K2TaNbO6 (P4/mmm), +4.5% shear deformation between [110] and [001] by HSE06@PBE → calculated Eg^dir 3.832 eV
InGaTe2 (I4/mcm), +1.2% biaxial strain parallel to (001) by GGA-PBEsol → εzz (z normal to the (001) plane) -0.637 %